First-principles data

When Mg2SiO4 [P-3m1, #164] is calculated with r2SCAN meta-GGA, the harmonic average of the effective mass of holes over crystal directions is 3.386 m0.
We ran GFN1-xTB (tight binding) on NbMo3S8 [Pmm2] (remark: doubtful: it relaxed to a cell whose proportions differ from the given one's by over 8%) and found that its average DOS within approximately ±0.4 eV of the Fermi level is 0.309 states/eV per atom.
When MnFe3Ni12 [P4/mmm] (+0.8% biaxial strain in the (001) plane) is calculated with MEAM (force field), the E_strain is 1.187 meV/atom and the avg. in-plane stress (+ = tension) is 2.089 GPa.
We ran MACE-MPA-0 (machine-learned potential) on CuAl3 [C2/m, #12] (uniaxial strain ε = +1.2% along [100]) and found that its atomic volume is 15.1 Å3/atom.